Calculated properties

α-Al2O3, Y atom occupying an Al lattice site next to a Zn atom occupying an Al lattice site, ground-state configuration in each charge state by HSE06 hybrid DFT (remark: not checked against measurements) => E(1+/0) - E_VBM 0.68 eV, shift per unit pressure of the (+1/0) defect level measured from the valence band edge, E_T − E_V -10 meV/GPa, ∂(E_CBM − ε(+1/0))/∂P 61 meV/GPa
4H-SiC in #186, O atom occupying a C lattice site next to a Sc atom occupying a Si lattice site, ground-state configuration in each charge state by DD-r2SCAN (remark: not checked against measurements) => E(0/1-) - E_VBM 2.78 eV, shift per unit pressure of the (0/-1) defect level measured from the valence band edge, E_T − E_V 9 meV/GPa, ∂(E_CBM − ε(0/-1))/∂P -6 meV/GPa
monoclinic HfO2, Si atom occupying a Hf lattice site next to a H interstitial, total magnetization (μB): 0 for q = +1, 1 for q = 0 by DD-r2SCAN (remark: one charge is never the lowest (negative U)) => E(1+/0) - E_VBM 4.95 eV, E_CBM - E(1+/0) 1.63 eV